PET-OMat-S (machine-learned potential) gives a PdTh(001) slab (space group Pnma) (14.5 Å thick layer) an E_surf of 1.27 J/m^2. BLYP gives a CdLi(111) slab (space group Fd-3m) (11.2 Å thick layer) (remark: doubtful: it includes the strain energy of another functional's geometry) an E_surf of 0.38 J/m^2.